Crystal	System	Theory	Remark	Result
α-Al<sub>2</sub>O<sub>3</sub> (0001) (hydroxylated, bridging OH: 15.3 nm⁻²)	Zn atom (bonded to 2 Cl, and to 2 O of the surface) of intact adsorbed ZnCl2, surface concentration Γ = 0.73 nm⁻²	PBEsol ΔSCF on r2SCAN+rVV10 geometries	not checked against measurements	Zn 2p3/2 core-level shift with respect to Zn bound to 2 Cl atoms in gaseous ZnCl<sub>2</sub> -4.53 eV
Ru(0001) with a quarter monolayer of atomic oxygen adsorbed at hcp hollows in a (2×2) arrangement	Zn atom (in C2H5Zn; bonded to C, and to 3 Ru of the surface) of the adsorbed product of the step ZnEt2 → ZnEt* + Et*, surface concentration Γ = 0.99 nm⁻²	PBEsol ΔSCF on r2SCAN+rVV10 geometries	not checked against measurements; the product may have lower forms	core-level Zn 2p3/2 binding-energy shift (relative to Zn bonded to 2 C in gaseous ZnEt2, after adding the adsorbate-free surface's work function) -2.00 eV